First-principles data

Task: estimate the PET-OMAD-S (machine-learned potential) result for a substitutional Nb impurity at the Ta site in TiTaMoAl (No. 99) (1 out of 8).
Answer: substitution energy 0.05 eV

Task: estimate the DD-RSH-CAM result for alpha-arsenic(III) selenide.
Answer: calculated widest band gap in the vicinity of the Fermi level 2.111 eV and calculated energy separation between the highest filled and lowest empty states 2.111 eV
When As2Se3 (P21/c) is measured, the band gap is 1.8 eV.

Q: What does HSE06 give for a substitutional Se impurity at the Ga site (site 1 of 2) in hexagonal gallium sesquisulfide (1 out of 12)?
A: The a-axis lattice constant is 6.575 Å, the c lattice constant is 18.51 Å, the average bond length at the dopant site (4 nearest neighbors) is 2.616 Å and the ΔV/V (per-atom volumes) is 3.026 %.

Task: estimate the r2SCAN result for Zn2Ga2Al3 (No. 12).
Answer: mean density of states in a window of roughly ±0.2 eV centred on EF 0.351 states/eV per atom

Q: What does PBEsol give for the (110) face of TiPd4 (No. 87) (8.7 Å thick layer)?
A: The work function is 4.53 eV.

Task: estimate the PBEsol result for the (001) surface of Ti4In2C (I41/amd) (19.1 Å film).
Answer: work function 4.02 eV

Q: What does r2SCAN give for a neutral Sb-site vacancy in Mg4SnSb (No. 123) (48-atom simulation cell)?
A: The mean outward relaxation of the nearest neighbours around the defect is -0.396 Å and the maximum atomic displacement in the host lattice is 0.398 Å.

Q: What does PBEsol give for the (100) surface of Pt2NiZn (I4/mmm) (9.7 Å film)?
A: The magnetic moment per atom is 0.23 μB per atom.

Q: What does HSE06 give for a substitutional Pt impurity at the Fe site in CaMnFeSi2 (No. 119) (1 out of 5)?
A: The mean density of states in a window of roughly ±0.4 eV centred on EF is 0.375 states/eV per atom, the spin polarization near the Fermi level is 5.63 %, the M_tot per cell is 26.35 μ_B and the max. atomic spin moment ms is 3.612 μ_B.

Q: What does r2SCAN give for an atomically thin sheet of ZnBr2 (zinc dibromide)?
A: The E_vac − E_VBM is 7.30 eV.

Q: What does HSE06 give for the (100) face of Sc4SiSe3 (No. 139) (13.5 Å thick layer)?
A: The work function is 3.13 eV.

Task: estimate the PBEsol result for Cs2NiBi2 (No. 63).
Answer: E_form -0.24 eV atom⁻¹